Computed values

1. AlPd2Sc (P4/mmm): r²SCAN Sc 3d orbital occupancy per atom 1.7, normalized first moment of the occupied Sc 3d projected density of states about EF -2.58 eV, Pd 4d orbital occupancy per atom 9.3, normalized first moment of the occupied Pd 4d projected density of states about EF -3.86 eV, Al 3p orbital occupancy per atom 2.3, normalized first moment of the occupied Al 3p projected density of states about EF -3.84 eV
2. TlSmGeS4 (P21/m): r2SCAN+rVV10 Tl 6s orbital occupancy per atom 1.9, occupied Tl 6s band centre relative to the VBM -3.75 eV, Tl 6p orbital occupancy per atom 0.8, Sm 5d orbital occupancy per atom 1.7, Ge 4s orbital occupancy per atom 1.1, occupied Ge 4s band centre relative to the VBM -9.95 eV
3. DySb (Fm-3m): r2SCAN+rVV10 Dy 5d orbital occupancy per atom 2.0, Sb 5s orbital occupancy per atom 1.5, normalized first moment of the occupied Sb 5s projected density of states about EF -9.14 eV, Sb 5p orbital occupancy per atom 3.9, normalized first moment of the occupied Sb 5p projected density of states about EF -2.28 eV
4. Y3Ag2Au (P4/mmm): r²SCAN Y 4d orbital occupancy per atom 2.1, normalized first moment of the occupied Y 4d projected density of states about EF -2.14 eV, Ag 4d orbital occupancy per atom 9.7, normalized first moment of the occupied Ag 4d projected density of states about EF -5.22 eV, Au 5d orbital occupancy per atom 9.6, normalized first moment of the occupied Au 5d projected density of states about EF -5.07 eV
5. Cs4Rb3TlI8 (R-3m): r2SCAN+rVV10 Cs 5p orbital occupancy per atom 6.0, occupied Cs 5p band centre relative to the VBM -7.25 eV, Rb 4p orbital occupancy per atom 6.0, occupied Rb 4p band centre relative to the VBM -9.69 eV, Tl 6s orbital occupancy per atom 2.0, occupied Tl 6s band centre relative to the VBM -3.62 eV
6. TaNb4Sb4 (I4/m): r²SCAN Ta 5d orbital occupancy per atom 3.9, normalized first moment of the occupied Ta 5d projected density of states about EF -1.98 eV, Nb 4d orbital occupancy per atom 4.5, normalized first moment of the occupied Nb 4d projected density of states about EF -2.17 eV, Sb 5s orbital occupancy per atom 1.5, normalized first moment of the occupied Sb 5s projected density of states about EF -9.69 eV
7. Zn7V6 (R-3m): r²SCAN V 3d orbital occupancy per atom 4.1, normalized first moment of the occupied V 3d projected density of states about EF -1.40 eV, Zn 3d orbital occupancy per atom 9.9, normalized first moment of the occupied Zn 3d projected density of states about EF -7.51 eV
8. ScRh4CuIn2 (P4/mmm): r²SCAN In 5s orbital occupancy per atom 1.1, normalized first moment of the occupied In 5s projected density of states about EF -6.25 eV, In 5p orbital occupancy per atom 2.1, normalized first moment of the occupied In 5p projected density of states about EF -3.27 eV